| Compound | Space group | Case | Method | Remark | Surface energy [J/m²] | observed |
|---|---|---|---|---|---|---|
| hexagonal tantalum niobium carbide (TaNbC2) | P-6m2 | (11-20)-oriented surface, 11.0 Å thin film | MACE-MPA-0 (machine-learned potential) | - | 2.27 | - |
| sphalerite-type CdTe | - | (110)-oriented surface, 7.0 Å thin film | MACE-MPA-0 (machine-learned potential) | - | 0.18 | - |
| tetragonal yttrium scandium indium nitride (YSc2InN4) | I-4m2 | (100)-oriented surface, 9.4 Å thin film | GGA-PBE | - | 0.89 | - |
| tetragonal aluminum antimonide (AlSb) | I-4m2 | (100)-oriented surface, 10.9 Å thin film | PET-OMAD-S (machine-learned potential) | - | 0.50 | - |
| tetragonal lithium copper hydride (LiCuH2) | I-42d | (110)-oriented surface, 4.5 Å thin film | PET-OMat-S (machine-learned potential) | - | 0.60 | - |
| C40 NbSi2 | - | (0001)-oriented surface, 6.6 Å thin film | PET-OMat-S (machine-learned potential) | - | 1.88 | - |
| K4OI2 | I4/mmm | (100) surface, 5.4 Å film | PBE+D3(BJ) | doubtful: it includes the strain energy of another functional's geometry | 0.29 | - |
| hexagonal calcium silver arsenide (CaAgAs) | P6_3/mmc | (11-20)-oriented surface, 11.1 Å thin film | PBE+D3(BJ) | doubtful: it includes the strain energy of another functional's geometry | 1.23 | - |
| FePdNi | Imm2 | (010) surface, 3.5 Å film | EAM (force field) | - | 1.76 | - |
| cubic TaC | - | (110)-oriented surface, 11.0 Å thin film | GGA-PBE | doubtful: it includes the strain energy of another functional's geometry | 3.23 | TaC (phase not stated): mean surface energy = 1.29 J/m² (1373 K) |
| HfTiN2 | Pmmn | (010) surface, 4.4 Å film | DFT-LDA | doubtful: it includes the strain energy of another functional's geometry | 2.00 | - |
| orthorhombic MoGeSi | Cmmm | (100)-oriented surface, 7.0 Å thin film | PET-MAD-S 1.6 (machine-learned potential) | - | 1.83 | - |
| 4H-Ag | P6_3/mmc | (0001)-oriented surface, 16.9 Å thin film | GGA-PBEsol | - | 0.98 | Ag (Fm-3m): mean surface energy = 1.14 J/m² (crystal-vapor) |
| wurtzite HgSe | - | (11-20)-oriented surface, 6.6 Å thin film | Stillinger-Weber (force field) | - | 0.53 | - |
| α-Ga2O3 | R-3c | (0001)-oriented surface, 4.5 Å thin film | GGA-PBEsol | - | 1.19 | - |
| Cu4OS | P-43m | (110) surface, 6.4 Å film | PBE+U | doubtful: it includes the strain energy of another functional's geometry | 0.52 | - |
| tetragonal TiSrO3 | I4/mcm | (100)-oriented surface, 11.0 Å thin film | rev-vdW-DF2 | doubtful: it includes the strain energy of another functional's geometry | 1.29 | - |
| Mo2Co | I4/mcm | (101) surface, 3.7 Å film | GGA-PBE | doubtful: it includes the strain energy of another functional's geometry | 2.92 | - |
| cubic BN | - | (110)-oriented surface, 5.1 Å thin film | RPBE | doubtful: it includes the strain energy of another functional's geometry | 2.42 | - |
| TiCrSe2 | P-3m1 | (11-20) surface, 5.4 Å film | GGA-PBE | doubtful: it includes the strain energy of another functional's geometry | 0.61 | - |
| Pb5S3Se2 | R-3m | (11-20) surface, 6.3 Å film | DFT-LDA | doubtful: it includes the strain energy of another functional's geometry | 0.68 | - |
| orthorhombic In2TeS | Pmn2_1 | (100)-oriented surface, 8.4 Å thin film | SevenNet-0 (machine-learned potential) | - | 0.04 | - |
| rock-salt CsCl | - | (001)-oriented surface, 6.9 Å thin film | PBE+D3(BJ) | doubtful: it includes the strain energy of another functional's geometry | 0.18 | - |
| B2 WMo | Pm-3m | (110) surface, 8.9 Å film | GGA-PBEsol | - | 3.36 | - |
| cubic Li | Fm-3m | (001)-oriented surface, 15.1 Å thin film | GGA-PBEsol | - | 0.52 | - |
| rhombohedral gold aluminum oxide (AuAlO2) | R-3m | (11-20)-oriented surface, 7.2 Å thin film | GGA-PBE | doubtful: it includes the strain energy of another functional's geometry | 1.44 | - |
| thortveitite-type In2Si2O7 | - | (110)-oriented surface, 10.4 Å thin film | SevenNet-0 (machine-learned potential) | - | 0.73 | - |
| trigonal titanium tungsten carbide (TiWC) | P3m1 | (11-20)-oriented surface, 7.5 Å thin film | GGA-PBE | - | 3.28 | - |
| orthorhombic ZrGeO4 | Cmmm | (010)-oriented surface, 6.7 Å thin film | GGA-PBE | doubtful: it includes the strain energy of another functional's geometry | 0.72 | - |
| GaAl4As3Sb2 | R3m | (11-20) surface, 6.2 Å film | GGA-PBEsol | - | 0.69 | - |
| alpha-GeTe | R3m | (11-20) surface, 12.7 Å film | WC | doubtful: it includes the strain energy of another functional's geometry | 0.37 | - |
| tetragonal Ni2YB2C | I4/mmm | (100)-oriented surface, 3.5 Å thin film | GGA-PBE | doubtful: it includes the strain energy of another functional's geometry | 2.10 | - |